DFT results

With HISS, we obtain for a Zn–Si defect pair (Zn_Si–Si_i) in Si-I (net spin 0 μB at charge +2 and 1 μB at charge +1) (remark: it has rearranged away from the named sites; such values missed their lab check) a luminescence band width at 0 K for capture of an electron by the defect with charge +2 of 0.05 eV and a spectral width of the emission at T = 0 K (h⁺ capture, initial q = +1) of 0.05 eV.
With transition-state theory on RPBE with PBEsol's prefactor, we obtain for a single W adatom on Pt(111) under 3% of biaxial tension (remark: not checked against measurements; the adatom is metastable, as it's lower once it enters or rearranges the surface) a hop frequency per pathway in the easiest direction at 25 °C of 4000 s⁻¹, a hop frequency per pathway in the easiest direction at 100 °C of 260000 s⁻¹, a hop frequency per pathway in the easiest direction at 250 °C of 3e+07 s⁻¹ and a hop frequency per pathway in the easiest direction at 400 °C of 4.3e+08 s⁻¹.
Calculations on the reaction O-Ni(C5H5)* + H2 → O-NiH* + CpH (co-reactant's ligand exchange; following O-H* + NiCp2 → O-Ni(C5H5)* + CpH; the grafted Ni is bonded to one O of the surface) on α-cristobalite SiO2(101) with 4.9 single silanols per nm² (1.63 nm² cell) with RPBE//r²SCAN+rVV10 (remark: not checked against measurements) yield an E_ads before reaction (negative = bound) of 0.05 eV, an overall reaction energy, from separated reactants to separated products of 1.54 eV, a reaction energy at the most stable site found, from separated reactants to separated products of 1.55 eV, a reaction energy ΔE, separated reactants → adsorbed products (before desorption) of 0.05 eV and a desorption energy E_des (gaseous product) of 1.48 eV.
Calculations on an O atom (bonded to 3 In and 1 Ga; 3.86 Å from the defect) at an O vacancy (charge 0; the missing O was bonded to 2 In and 1 Ga; nearest metals In at 1.7 Å, Ga at 1.9 Å, In at 2.4 Å, In at 3.4 Å and In at 3.4 Å) in amorphous In-Ga oxide (In:Ga = 2:1) with DFT-r2SCAN (remark: not checked against measurements; a learned potential made the glass; it may ionize in a larger cell; with the core hole its sign may differ) yield an initial-state contribution to the O 1s binding energy shift from the average over O atoms in the defect-free film of -0.38 eV and an O 1s binding energy shift without final-state effects, relative to the same atom in the absence of the defect of 0.11 eV.
With LC-ωPBE-D3(BJ)/SMD//B3LYP-D4, we obtain for the breaking of the Si-N bond by F⁻(aq) in silicon nitride modeled as the cluster SiF3-N(SiH3)2 (4 further explicit waters, etchant at 1 mol/L, associative path) (remark: this method missed its lab check; no saddle was found, so a constrained structure stands in for it; in ωB97M-V/SMD it lies below a neighboring minimum, so is no barrier from that side) a relative Gibbs energy of TS1 (Si-F formation, 25 °C, separated reactants taken as zero) of 31.5 kJ/mol.
With r²SCAN ΔSCF, we obtain for an O atom (neighbours Ga at 1.85 Å (which has 4 O), Ga at 1.90 Å (4 O), Zn at 2.19 Å (5 O), Ga at 2.26 Å (5 O); 3.11 Å from the defect) at an O vacancy with one H 3.9 Å away (charge -1; as H on metal; the missing O was bonded to 1 Ga and 3 Zn; the metals nearest to the vacant site are Ga at 1.6 Å, Zn at 1.6 Å, Ga at 2.0 Å, Ga at 3.2 Å and Ga at 3.3 Å) in a-In–Ga–Zn–O with cation ratio In:Ga:Zn = 1:3:2 (remark: not checked against measurements; a learned potential made the glass; it may ionize in a larger cell; metals trap two of the electrons, and in HSE06 such forms are almost never as stable as charge +1; without the cell's charged background, about 0.2 eV higher per unit of positive charge) a ΔEB(O 1s) with respect to the pristine-film O average of -0.03 eV.
Calculations on the etch step *Ga + *NH2 + HCl(g) + H2O(g) → *Ga-Cl + H2O(g) + NH3(g) (HCl turning NH2 into NH3, with H2O as the proton's relay) on (10-10) surface of GaN with one NH2 bonded to each outermost gallium atom and one H to each outermost nitrogen atom (0.99 nm² cell) with r²SCAN+rVV10 yield a slab HOMO energy vs. vacuum before the reaction step of -5.09 eV, a lowest unoccupied level of the slab relative to the vacuum level before reaction of -2.53 eV, an E_HOMO − E_vac of the slab (after the step, any gaseous product desorbed) of -5.49 eV and a bottom of the slab's unoccupied states relative to vacuum at the end of the step, with any evolved gas removed of -2.91 eV.
Calculations on a Cl atom (bonded to Si) of intact adsorbed SiCl4 on bare W(110) (coverage 0.88 per nm²) with PBEsol ΔSCF on r²SCAN+rVV10 geometries (remark: its lab check passed, but had no case like this; at best metastable, as a reacted form is lower; a charge-transfer final state, so the main line may lie higher) yield a Cl 2p3/2 binding energy (referenced to the Fermi level, calibrated to one measured line) of 200.56 eV.
With PBEsol on r²SCAN+rVV10 geometries, we obtain for (111)-oriented polar orthorhombic ZrO2 (space group Pca2_1) between short-circuited (0001)-oriented ruthenium electrodes (6 cation planes thick, hcp Ru strained to fit the film, abrupt single-domain model, polarization counted from cubic fluorite, with 1/2 O added and 1/2 H added for each outermost cation at its top interface, polarized away from the top interface) (remark: not checked against measurements) an electric field in the film perpendicular to the interfaces (positive in the polarisation direction) of -0.3 MV/cm.
With rev-vdW-DF2, we obtain for H in a subsurface interstice of ferromagnetic Co(0001) (the most weakly bound atom of an adsorbed layer of 14.7 H atoms/nm² (7 per cell), with the others left on the surface, most stable site 2.15 to 4.3 Å deep) a signed vertical distance of H above the clean slab's top atoms of -2.96 angstrom, a minimum H–Co interatomic distance of 1.78 angstrom, a nearest-neighbor H–H distance between this atom and the rest of the layer of 4.24 angstrom, a QTAIM charge of H of -0.24 e and a change in the slab's magnetic moment of -2.4 Bohr magnetons.
With LAK ΔSCF on r²SCAN geometries, we obtain for an O atom (of a hydroxyl; neighbours Ga at 1.95 Å (which has 5 O), In at 2.21 Å (5 O); H at 0.985 Å; 0.98 Å from the defect) at interstitial H (charge -1; as a hydroxyl; nearest metals Ga at 2.4 Å, Ga at 2.6 Å, In at 2.6 Å, Ga at 2.7 Å and In at 3.0 Å) in amorphous ternary oxide containing indium and gallium in a mole ratio of 1 to 2 (remark: a learned potential made the glass; metals trap two of the electrons, and in HSE06 such forms are almost never as stable as charge +1; without the cell's charged background, about 0.2 eV higher per unit of positive charge) a ΔEB(O 1s) with respect to the pristine-film O average of 0.78 eV.
With r²SCAN+rVV10//rev-vdW-DF2, we obtain for the reaction Al(MeCp)(CH3)2* → Al(CH3)2* + (MeCp)* on Al-terminated D023-ZrAl3(110) (remark: the same calculation in rev-vdW-DF2 missed its lab check; no saddle, as the path falls straight to the products) a ΔE_max of the proposed path vs. adsorbed reactant of 0.15 eV and an apparent activation energy along the proposed path, relative to the reactant in the gas phase of -1.53 eV.
Calculations on interstitial In in zinc-blende InP (F-43m) (net spin 0 μB at charge +3 and 1 μB at charge +2) with DD-r²SCAN (remark: such values missed their lab check) yield a ΔE_rel at q = +3, initial geometry q = +2 of 0.18 eV, a Huang-Rhys parameter for charge state +3, from the relaxed geometry of charge state +2 of 6.7, an effective phonon frequency ħΩ for charge state +3 in the +3/+2 configuration coordinate diagram of 26 meV, a ΔE_rel at q = +2, initial geometry q = +3 of 0.17 eV, a Huang-Rhys parameter for charge state +2, from the relaxed geometry of charge state +3 of 6.2 and an effective phonon frequency ħΩ for charge state +2 in the +3/+2 configuration coordinate diagram of 25 meV.
With r²SCAN+rVV10 on rescaled PBEsol geometries, we obtain for the (375) surface of TiN (Fm-3m) (unreconstructed, vicinal to Ti-ended (111), second lowest-energy edge termination in PBEsol at midway chemical potentials, whose least coordinated atom is Ti with 2 neighbours, stoichiometric) (remark: not checked against measurements; run without spin, though a magnetic state lies lower) a surface energy σ (chemical potentials midway between the pure elements' limits) of 4.38 J m⁻².
Calculations on AlH2(N(CH3)2)(a) → AlH(N(CH3)2)(a) + H(a) on RuAl (110) with Al/Ru termination with rev-vdW-DF2 yield a TS Al···H distance (bond cleavage) of 2.46 angstrom, a magnitude of the imaginary vibrational wavenumber at the saddle point, slab kept rigid of 392 cm⁻¹, a net Bader charge of the adsorbate at the transition state of 0.63 e and an E_ZPE(TS) − E_ZPE(IS) of -0.04 eV.
Calculations on a Ga atom (bonded to 4 O; 2.94 Å from the defect) at interstitial H (charge -1; as H on metal; nearest metals Ga at 1.6 Å, Ga at 2.0 Å, Ga at 2.7 Å, Ga at 2.9 Å and Ga at 2.9 Å) in non-crystalline Ga2O3 with HSE06 on r²SCAN geometries (remark: such values missed their lab check; a learned potential made the glass; usually not the lowest form at this charge) yield a ⁷¹Ga quadrupolar coupling constant C_Q of -11.8 MHz.